Task: estimate the optB88-vdW on rev-vdW-DF2 geometries result for an ordered monolayer of the carboxylic acid C13H26O2 (R-COOH → RCOO* + ½ H2, R = dodecyl) on clean TiC(100) surface (grafting density 3.57 molecules/nm², 1 per simulation cell) (remark: this kind of calculation missed its lab check; such changes were mostly too negative; noisy by about 0.05 eV).
Answer: work function change upon coating -0.39 eV

Q: What does DFT-r2SCAN give for a •N≡Al3 dangling bond with an added F, near the interface of Al₂O₃ on Al₀.₂₅Ga₀.₇₅N(0001) (interface 2 (Al₂O₃ on N-polar Al₀.₂₅Ga₀.₇₅N(000-1)), 1.3 Å into the Al₀.₂₅Ga₀.₇₅N) (remark: one site in one model; the site was built around H, so may be tight; a lower structure may be missing; the passivant doesn't stay bonded at the defect; the defect moves or rebonds away from this site; not checked against measurements)?
A: The binding energy of F relative to a free F atom (positive if bound), charge state -1 before and after binding is 2.69 eV, the binding energy with respect to free atomic fluorine for a mid-gap Fermi level in Al₀.₂₅Ga₀.₇₅N (positive means favourable) is 2.69 eV and the F binding energy Eb (free-atom reference, positive if bound, EF at the Al₀.₂₅Ga₀.₇₅N CBM) is 4.11 eV.

Q: What does DFT-r2SCAN give for Hf-site Ba complexed with Hf-site Nb in monoclinic HfO₂ [P2₁/c] (most stable configuration of each charge state) (remark: the supercell may bias an open shell's anisotropy; not checked against measurements)?
A: The lowest eigenvalue of the elastic dipole tensor in charge state -2, with the Fermi level at the VBM (positive for lattice expansion) is 14.0 eV, the second-largest principal value of the elastic dipole tensor Pij at q = -2 with the Fermi level at the valence band edge (positive sign for expansion) is 24.3 eV and the maximum eigenvalue of the elastic dipole tensor Pij for q = -2 and EF = E_VBM (positive = expansive) is 34.8 eV.

Task: estimate the optB88-vdW//rev-vdW-DF2 result for CH₃N(CH₃)CH₂C(CH₃)O adsorbed on η2-CuAl(001) terminated by Al and Cu (axes b < c < a) (remark: the same calculation in rev-vdW-DF2 missed its lab check on binding energies).
Answer: harmonic-oscillator adsorption free energy at 10 Pa, 200 °C -1.38 eV, harmonic-oscillator adsorption free energy at 10 Pa, 300 °C -1.05 eV and harmonic-oscillator adsorption free energy at 10 Pa, 400 °C -0.72 eV

Q: What does rev-vdW-DF2 give for the reaction HI* → H* + I* on Mo(110) precovered with 2.9 (CH3)3CN per nm² (1.75 nm² cell) (remark: this method missed its lab check on clean surfaces' barriers; any barrier to entering the layer is left out; the saddle is mainly another motion than the bond's breaking)?
A: The transition-state energy relative to the gas-phase reactant is -0.55 eV.

Q: What does TASK on r2SCAN geometries give for Zn₂SnO₄ (P₄₁₂₂) with 3.12% of the Zn atoms replaced by Ce (7.7×10²⁰ cm⁻³) (uncharged dopants in a regular array, each next to 4 oxygen atoms, r2SCAN lattice as before doping, SOC ignored) (remark: not checked against measurements; the relaxation didn't fully converge)?
A: The VBM shift upon doping, with host-core alignment is -0.039 eV, the band-unfolding weight of the VBM state is 97 %, the cerium character of the valence band edge is 0.1 %, the valence band edge spin splitting (minority minus majority) is 0.000 eV, the conduction-band shift ΔEc relative to the undoped crystal, aligned at the host cores is 0.014 eV and the conduction-band-edge spectral weight after doping is 96 %.

Task: estimate the DFT-r2SCAN result for Ru_i in amorphous TiSi₂O₆ (total charge +1, EF halfway between the band edges, sample mean over cells with the metal at each cell's lowest-energy site) (remark: not checked against measurements; a learned potential made the glass; charge or spin leaves the guest in some cells).
Answer: solution energy relative to bulk Ru 2.48 eV and insertion energy relative to an isolated Ru atom -3.79 eV

Q: What does r2SCAN ΔSCF on r2SCAN+rVV10 geometries give for a C atom (bonded to 3 H and Si; one of 6 alike) of intact adsorbed SiMe3(NHSiMe3) on clean AlN(10-10) (at a coverage of 0.59/nm²) (remark: not checked against measurements; at best metastable, as a reacted form is lower)?
A: The core-level C 1s binding-energy shift (relative to C bonded to 3 H and Si in gaseous SiMe3(NHSiMe3)) is 0.55 eV, the initial-state part of the C 1s shift (relative to C bonded to 3 H and Si in gaseous SiMe3(NHSiMe3)) is 1.45 eV and the final-state (screening) part of the C 1s shift (relative to C bonded to 3 H and Si in gaseous SiMe3(NHSiMe3)) is -0.90 eV.

Q: What does r2SCAN molecular dynamics give for one impact of a neutral 50 eV Ar atom on monolayer of MoS2 (incident at 75° from the normal, on a line that passes 1.74 Å from S at the top and 1.81 Å from S at the top, slab at 0 K, depths below the host's highest atom, negative above it) (remark: one trajectory, not a mean)?
A: The projectile kinetic energy at 0.8 fs is 50.02 eV, the projectile kinetic energy at 5 fs is 50.01 eV, the projectile kinetic energy at 9.2 fs is 49.99 eV, the projectile kinetic energy at 13.4 fs is 49.99 eV, the projectile kinetic energy at 17.6 fs is 49.94 eV and the projectile kinetic energy at 21.8 fs is 49.77 eV.

Task: estimate the DFT-r2SCAN result for interstitial I in IrAl [Pm-3m] (in 1 bar HI + 1 bar H₂, provided no compound precipitates) (remark: not checked against measurements; the real crystal is probably full of vacancies, unlike this ideal one; the small cell strains the interstitial, raising its energy).
Answer: log₁₀ solubility of I (I/host atomic ratio) at 100 °C -200.9, log₁₀ solubility of I (I/host atomic ratio) at 400 °C -113.6 and log₁₀ solubility of I (I/host atomic ratio) at 800 °C -73.1

Task: estimate the ωB97X-D3(BJ) result for the gas-phase reaction HfCpCl3 + Si(OH)(OSiH3)3 → Hf(OH)Cl3 + Si(OSiH3)3(cyclo[CHCHCHCHCH]) (second reactant: a molecular model of a lone silanol; surface modeled: silica).
Answer: length of the new hafnium–oxygen bond in the first reaction product 1.89 angstrom, Mayer bond index for the Hf-O bond formed in the first product 1.14, Hirshfeld charge of Hf in the first product 0.72 e, Si–C internuclear separation for the new bond in the second-listed product 1.87 angstrom, Mayer bond order between the newly bonded Si and C atoms in the second product 0.98 and reaction-site Si charge in product 2 (Hirshfeld partitioning) 0.56 e

Q: What does DFT-PBEsol give for TiAl [P4/mmm] (L1₀, uniaxial strain perpendicular to (001), in-plane lattice clamped) (remark: past the first instability in r2SCAN)?
A: The true stress at 42% elongation is 27.4 GPa.

Q: What does RPBE//rev-vdW-DF2 give for CH₃CH₂OH(ads) → CH₃CH₂O(ads) + H(ads) on acetylacetonate-covered Ru(0001) (2.5 ligands/nm²) (1.59 nm² cell, acac: acetylacetonate) (remark: the barrier may be too high, as the path starts above the reactants' lowest state; the clean surface's cell may differ in width)?
A: The TS energy shift, covered minus clean surface, gas-referenced is 0.17 eV.

Q: What does DFT-r2SCAN give for an In atom (with a share of the trapped electrons; neighbours O at 2.11, 2.13, 2.16 and 2.40 Å; nearest metal In at 2.86 Å; 1.75 Å from the defect) at an O vacancy with one H 3.2 Å away (charge -1; as H on metal; the missing O was bonded to 4 In; the metals nearest to the vacant site are In at 1.8 Å, In at 1.8 Å, In at 2.4 Å, In at 3.8 Å and In at 3.8 Å) in amorphous In-Ga oxide (In:Ga = 3:1) (remark: such values missed their lab check, which had only other elements; a learned potential made the glass; metals trap two of the electrons, and in HSE06 such forms are almost never as stable as charge +1)?
A: The ¹¹⁵In NMR quadrupolar coupling parameter C_Q is -330 MHz and the asymmetry parameter η of the electric field gradient tensor is 0.68.

Task: estimate the DFT-r2SCAN result for an O atom (bonded to 4 In; 3.27 Å from the defect) at interstitial H (charge -1; as H on metal; nearest metals In at 1.8 Å, In at 2.2 Å, In at 2.8 Å, Ga at 3.6 Å and In at 3.6 Å) in amorphous In-Ga-Zn oxide (In:Ga:Zn = 3:1:1) (remark: not checked against measurements; a learned potential made the glass; the structure isn't a minimum in HSE06; usually not the lowest form at this charge; includes a lasting rearrangement of the glass; without the cell's charged background, about 0.2 eV higher per unit of positive charge; with the core hole its sign may differ).
Answer: O 1s binding energy shift in the initial-state approximation, relative to the O mean in the pristine film -0.05 eV and O 1s BE shift (initial state only, same atom, defective minus pristine) -0.06 eV

Task: estimate the harmonic transition-state theory on rev-vdW-DF2 result for the reaction SiH₂I₂* → SiHI₂* + H* on Ni-terminated δ-Ni₂Si(100) (axes b < a < c) precovered with 5.7 CO per nm² (in-plane cell area 1.05 nm²) (remark: this method missed its lab check on clean surfaces' barriers; the layer rearranges into a higher form than its reference, and a lower one may exist; no saddle was found on the path).
Answer: log10 of the reverse reaction rate per site in s⁻¹ at unit coverages and 300 °C 10.7 and common logarithm of the reaction probability per surface collision from the gas phase at 300 °C, layer blocking not included 0.0

Q: What does DFT-HSE06 give for Al-site Hf complexed with an O monovacancy in θ-Al₂O₃ [C2/m] (charge 0, spin 1/2, on the Al site with 6 O at a mean 1.93 Å and the O site with 3 Al at a mean 1.79 Å, about Cs symmetry, nucleus: Hf with 5 O at 2.07 to 2.27 Å, part of the defect and with the most spin) (remark: hardly checked against measurements for such a metal; the orbital term is left out, and may be large; the isotropic part lacks core polarization)?
A: The isotropic hyperfine coupling constant of ¹⁷⁷Hf is 26.7 MHz and the ¹⁷⁷Hf anisotropic hyperfine parameter b (A∥ = a + 2b) is -16.9 MHz.

Q: What does DFT-r2SCAN give for Nb migration by the vacancy mechanism in Ti3SiC2 [P63/mmc] (on Si's site, paired with a vacancy of Si)?
A: The Bader charge of Nb in the lowest-energy configuration is -0.09 e, the magnetic moment of Nb in the lowest-energy state is 0.08 μ_B, the ΔV_rel (ground state) is 5.5 Å³, the shortest Nb–Ti interatomic distance in the most stable configuration is 2.70 angstrom and the shortest Nb–Si interatomic distance in the most stable configuration is 2.86 angstrom.

Task: estimate the PBEsol (partly with r2SCAN force constants) + T-matrix and Boltzmann transport result for Zn-site Rh in wurtzite ZnO (charge state 0, 3 unpaired spins, defect concentration 1e20 cm⁻³) (remark: the same calculation in r2SCAN missed its lab check; leaves out scattering by the defect's spin or reorientation).
Answer: mean rate of pure mass-difference scattering of phonons by defects at 1.5 THz 0.46 ns⁻¹, mean rate of pure mass-difference scattering of phonons by defects at 2 THz 2.3 ns⁻¹, mean rate of pure mass-difference scattering of phonons by defects at 3 THz 14 ns⁻¹ and mean rate of pure mass-difference scattering of phonons by defects at 4 THz 10 ns⁻¹

Task: estimate the detailed balance with unit sticking on rev-vdW-DF2 result for AlH2I adsorbed on Al-terminated NiAl(100) (remark: this method missed its lab check on binding energies).
Answer: log10 of the desorption rate constant in s⁻¹ at 200 °C -12.3, log10 of the desorption rate constant in s⁻¹ at 300 °C -7.1 and log10 of the desorption rate constant in s⁻¹ at 400 °C -3.5

Q: What does PBEsol ΔSCF on r2SCAN+rVV10 geometries give for a surface O atom (bonded to 4 La; 0.8 Å below the adsorbate-free surface's top heavy atom) beside reacted HF (split into F (on La) and H (on O)) on hexagonal La₂O₃ with a bare (0001) surface (at a coverage of 0.83/nm²) (remark: its lab check passed, but had no case like this; other products may be lower; a little less sure, as it converged slowly)?
A: The O 1s core ionization energy (relative to the vacuum level of the surface with no adsorbate, calibrated using one experimental peak) is 533.39 eV.

Task: estimate the HSE06-D3(BJ)//r2SCAN+rVV10 result for the reaction O-H* + ZrCp(NMe2)3 → O-Zr(C5H5)(NMe2)2* + HNMe2 (first ligand exchange) on hydroxylated anatase TiO₂(001) with 4.7 terminal OH/nm² (A = 1.28 nm² per surface cell) (remark: not checked against measurements; a more strongly bound state lies off this path; an electron probably moves on adsorption; charge probably enters the slab's conduction band, so it's sensitive to the k-mesh and method; its electronic state is in doubt; the surface has already gained unpaired spins).
Answer: adsorption energy before reaction (negative if bound) -0.49 eV

Task: estimate the ωB97M-V/SMD//B3LYP-D4 result for the third intermediate in the aqueous cleavage of the Zr-O bond of Zr(OH)3-OZr(OH)3 (a cluster model of ZrO2) by two HF (3 further explicit waters, etchant at 1 mol/L, its parts already together, a path on which the metal first binds the new group; at this point: with the bond whole and a new group other than water on the metal).
Answer: Wiberg bond order (WBO) of the zirconium–oxygen bond to the leaving group 0.46 and IAO partial charge of the leaving oxygen atom -0.82 e

Task: estimate the r2SCAN-D4//ωB97X-D3(BJ) result for the product adduct in the gas-phase ligand-exchange reaction of ZrCl₄ with GeH₄ to give ZrHCl₃ and GeH₃Cl (singlet state) (remark: not checked against measurements).
Answer: ΔH(298 K) relative to separated reactants 110.6 kJ mol⁻¹

Task: estimate the RPBE on r2SCAN geometries result for an V atom occupying an Cu site in amorphous Cu₅₀Zr₅₀ (averaged over the different sites) (remark: the same calculation in r2SCAN missed its lab check; a learned potential made the glass; only 1 site gave a value; sites were chosen for an easy hop of the host's atom).
Answer: ΔEa vs Cu self-diffusion, vacancy hop (barrier difference − binding) -0.38 eV

Task: estimate the PW6B95-D3(BJ)//ωB97X-D3(BJ) result for the gas-phase ligand exchange Ti(N(CH3)2)3Cp + AlH3 → TiH(N(CH3)2)3 + AlH2Cp (remark: not checked against measurements).
Answer: relative enthalpy ΔH of the singlet TS in step 1 of 2 at 298 K (separated reactants as zero) -1.9 kJ mol⁻¹

Q: What does DFT-HSE06 give for Ga-site Be complexed with Ga-site Sn in β-Ga₂O₃ (most stable configuration of each charge state) (remark: not checked against measurements)?
A: The relaxation volume in charge state 0 is -1.3 Å³, the strain derivative of the formation energy in charge state 0 under tensile biaxial strain in the (001) plane is 22 meV/% and the strain derivative of the defect formation energy under uniaxial tension along [100], charge state 0 is -6 meV/%.

Task: estimate the rev-vdW-DF2 on r2SCAN+rVV10 geometries result for one Ta atom on free-standing pristine monolayer 1H-MoS2, at 2% biaxial tension (remark: the same calculation in r2SCAN+rVV10 missed its lab check; a lower state that displaces an atom of the sheet isn't counted).
Answer: −ΔE_ads at the most stable site, relative to the free atom 4.59 eV

Q: What does DFT-PBEsol give for an adsorbed cobalt cluster of 5 atoms on single-layer MoTe₂ (lowest-energy structure found, unreacted with the surface) (remark: the same calculation in r2SCAN+rVV10 missed its lab check; an atom lies within the surface; rests on an intact structure that is metastable against reacting with the surface)?
A: The excess energy per atom relative to the bulk metal is 1.95 eV and the E_bind per atom, free-atom reference (positive = stable) is 3.87 eV.

Task: estimate the DFT-HSE06 result for Ga at a substitutional site complexed with In at a substitutional site in diamond cubic Si (M_tot = 0 μ_B at q = 0, M_tot = 1 μ_B at q = -1) (remark: from an extrapolated curve; such barriers missed their lab check, and real ones can be far lower).
Answer: classical electron capture barrier at charge 0 from the configuration coordinate diagram 0.05 eV

Task: estimate the DFT-r2SCAN result for O-site N with added H close to the a-Al₂O₃/a-InGa₃Zn₂O₈ interface (distance from interface 1 into the amorphous InGa₃Zn₂O₈: 6.3 Å) (remark: one site in one model; includes a wider rearrangement of the stack; an unsure charge correction; the passivant doesn't stay bonded at the defect; not checked against measurements).
Answer: binding energy of H relative to a free H atom (positive if bound), charge state +5 before and after binding 3.82 eV, binding energy of H relative to a free H atom (positive if bound), charge state +4 before and after binding 3.06 eV, energy released on binding a free H atom, with the Fermi level at the valence-band maximum of amorphous InGa₃Zn₂O₈ 4.44 eV and binding energy Eb referenced to an isolated H atom, positive for a bound state, for the Fermi level at the middle of the amorphous InGa₃Zn₂O₈ band gap 3.82 eV

Q: What does RPBE on r2SCAN geometries give for Cd in solid solution in Hf [P6₃/mmc] (remark: the same calculation in r2SCAN missed its lab check on differences between solutes)?
A: The equilibrium vacancy-mechanism diffusion activation energy Q, measured from its lowest-energy site is 3.03 eV.